DFT results

When the reaction Ge2H6 → GeH2(GeH3)* + H* on amorphous HfO$_2$ surface bearing 6.7 OH groups per nm² (1.19 nm² cell) is calculated with HSE06-D3(BJ)//r²SCAN+rVV10 (remark: r2SCAN+rVV10 missed its lab check on barriers; one patch of a glass that a learned potential made; other bonds change too), the activation barrier (from the adsorbed state) is 1.52 eV and the transition-state energy (relative to the separated reactants) is 0.70 eV.

When the reaction O-H* + Ru(dmbd)(CO)3 → O-Ru(CO)3(dmbd·H)* (Ru(dmbd)(CO)3 = tricarbonyl(2,3-dimethylbutadiene)ruthenium) on TiN(111) terminated by a full O overlayer where the next N plane would sit, with one H per three O (0.93 nm² cell) is calculated with optB88-vdW//r²SCAN+rVV10 (remark: r2SCAN+rVV10 missed its lab check on barriers; crowded by its periodic images), the activation barrier (from the adsorbed state) is 1.54 eV and the transition-state energy (relative to the separated reactants) is 0.59 eV.